Task: estimate the DFT-r2SCAN result for the (0001) surface of PrAuSn (P63/mmc) (ending in half a plane of Pr over AuSn).
Answer: azimuthally averaged tensile surface stress -0.1 N/m

Q: What does DFT-r2SCAN give for InCa$_2$LiGe$_2$(1 0 0) surface (No. 62) (outermost layer Li (out of LiCa), subsurface Ca (out of LiCa) and CaIn, from the bulk band edges)?
A: The VBM depth below vacuum is 2.36 eV.